Formula, Space group, Case, Method, Remark, Result
LiPdAl2, Fm-3m, -, GGA-PBEsol, -, density 5.03 g/cm³; energy above competing phases -29 meV/atom; states at Fermi level 0.23 per eV per atom
Ga2V3O8, C2/c, -, r2SCAN+U, -, shear modulus 71 GPa; Young's modulus 186 GPa
CdZnGe2P4, I-4, -, a search for surface states (r2SCAN), may differ on a face or cut of like energy, calculated reach of empty surface states into the gap 0.48 eV; calculated reach of filled surface states into the gap 0.00 eV; calculated part of the gap that surface states fill 0.48 eV
In2Ga3As3S3, Pmm2, -, r2SCAN+rVV10, -, volume 24.5 Å³/atom
TiCoBi, F-43m, "(110) face, spin-unpolarized", r2SCAN+rVV10, -, surface energy 1.80 J/m2
ScNiP, Pnma, interstitial He, r2SCAN meta-GGA, -, binding energy of one added He atom -2.96 eV; volume that one added He atom takes up 6.5 Å³; change of the cell's net moment with one He atom added 0.00 μB
CuHg2BSe4, I-42m, (211) face, r2SCAN+rVV10, -, surface energy 0.42 J/m2
LiNdTi2O6, Pmc2_1, -, HSE06 hybrid DFT, -, density 5.10 g/cm³; energy above competing phases 16 meV/atom
Ba4CaCrSi8B4O28, Fmm2, -, PBE0, -, calculated band gap 5.49 eV
Ca2Fe7O11, C2/m, (11-2) face, r2SCAN+U, -, adsorption energy of CO on a metal or metalloid ion -0.53 eV
KBaPS4, Pnma, (101) surface, band alignment in G0W0 (on r2SCAN's bands), about 0.7 eV more on a face of like energy, ionisation energy by G0W0 at the most stable face 6.21 eV; electron affinity by G0W0 1.91 eV
CsSmZnTe3, Cmcm, -, "the study of doping limits (r2SCAN+rVV10, against HSE06's band edges)", -, n-type doping limit below the conduction-band bottom 0.25 eV; p-type doping limit above the valence-band top -0.25 eV; lower doping limit -0.25 eV
LaNi2Al3, P6/mmm, -, r2SCAN meta-GGA, -, shear modulus 64 GPa; Young's modulus 161 GPa
LiVSiO4, Pnma, "neutral Si vacancy, Si-rich", r2SCAN+U, -, formation energy 5.83 eV
Ba2ZnS3, Pnma, (012) surface, r2SCAN meta-GGA, -, surface energy 0.47 J/m2
rock salt SnAs, Fm-3m, (100) face, r2SCAN meta-GGA, -, surface energy 0.38 J/m2